Simulation summary

trigonal RbNaPtF<sub>6</sub> (P312) by HSE06 => calculated direct gap E<sub>g</sub>^dir 5.11 eV, calculated electronic band gap E<sub>g</sub> with SOC included 4.81 eV, calculated smallest direct gap including spin–orbit coupling (SOC) 4.81 eV
monoclinic CsCoZrSe<sub>3</sub> (P2<sub>1</sub>/m) by HSE06 => calculated direct gap E<sub>g</sub>^dir 1.15 eV
rhombohedral Rb<sub>2</sub>Hf<sub>3</sub>OF<sub>12</sub> (R-3m) by HSE06 => calculated direct gap E<sub>g</sub>^dir 8.42 eV, calculated electronic band gap E<sub>g</sub> with SOC included 8.38 eV, calculated smallest direct gap including spin–orbit coupling (SOC) 8.38 eV
Nb5V3S20 (Cm) by HSE06 => calculated direct gap E<sub>g</sub>^dir 0.46 eV
monoclinic C<sub>7</sub>H<sub>6</sub>CdN<sub>4</sub>S<sub>2</sub> (P2<sub>1</sub>/c) by HSE06 => calculated direct gap E<sub>g</sub>^dir 3.71 eV, calculated electronic band gap E<sub>g</sub> with SOC included 3.65 eV
LiTlOsCl6 (P-31c) by HSE06 => calculated direct gap E<sub>g</sub>^dir 1.61 eV
rhombohedral Ba<sub>2</sub>LaNbO<sub>6</sub> (R-3) by HSE06 => calculated direct gap E<sub>g</sub>^dir 4.71 eV, calculated electronic band gap E<sub>g</sub> with SOC included 4.68 eV
tetragonal RbPuSe<sub>4</sub> (P4/nbm) by HSE06 => calculated direct gap E<sub>g</sub>^dir 1.83 eV
trigonal La<sub>2</sub>CF<sub>2</sub> (P-3m1) by HSE06 => calculated direct gap E<sub>g</sub>^dir 1.57 eV, calculated electronic band gap E<sub>g</sub> with SOC included 1.53 eV
Cs2Mg3Br8 (C2/m) by HSE06 => calculated direct gap E<sub>g</sub>^dir 5.05 eV, calculated electronic band gap E<sub>g</sub> with SOC included 4.93 eV
trigonal Sc<sub>3</sub>SeBr<sub>4</sub>Cl<sub>3</sub> (P3m1) by HSE06 => calculated direct gap E<sub>g</sub>^dir 3.69 eV, calculated electronic band gap E<sub>g</sub> with SOC included 3.53 eV, calculated smallest direct gap including spin–orbit coupling (SOC) 3.53 eV
orthorhombic RbIn<sub>2</sub>CrF<sub>6</sub> (Pnnm) by HSE06 => calculated direct gap E<sub>g</sub>^dir 3.78 eV
monoclinic Sr<sub>2</sub>B<sub>5</sub>O<sub>9</sub>(OH) (P2<sub>1</sub>/c) by HSE06 => calculated direct gap E<sub>g</sub>^dir 6.62 eV, calculated electronic band gap E<sub>g</sub> with SOC included 6.60 eV
orthorhombic Sr<sub>2</sub>PbSe<sub>3</sub> (Immm) by r2SCAN+rVV10 => calculated direct gap E<sub>g</sub>^dir 2.35 eV, calculated electronic band gap E<sub>g</sub> with SOC included 1.84 eV
ScHO (F-43m) by HSE06 => calculated direct gap E<sub>g</sub>^dir 4.99 eV, calculated electronic band gap E<sub>g</sub> with SOC included 4.32 eV
monoclinic SnH<sub>5</sub>C<sub>2</sub>PO<sub>3</sub> (Cc) by HSE06 => calculated direct gap E<sub>g</sub>^dir 5.14 eV, calculated electronic band gap E<sub>g</sub> with SOC included 5.05 eV, calculated smallest direct gap including spin–orbit coupling (SOC) 5.12 eV